{"formula": "monoclinic hafnium(IV) oxide", "case": "Li(i)-Ba(Hf) pair, charge 0, spin 1/2, about C1 symmetry, nucleus: Li with 4 O at 1.82 to 1.96 Å and 3 Hf at 2.63 to 2.72 Å, part of the defect, 2.88 Å from the atom with the most spin", "xc": "PBEsol on HSE06 geometries", "remark": "this charge is never the stable one", "contact hyperfine coupling to the lithium-7 nucleus [MHz]": -1.31, "⁷Li dipolar hyperfine coupling T (A∥ = a_iso + 2T) [MHz]": 1.50, "quadrupole coupling constant χ(⁷Li) [MHz]": -0.25, "N↑ − N↓ in the atom's Voronoi cell [electrons]": -0.002}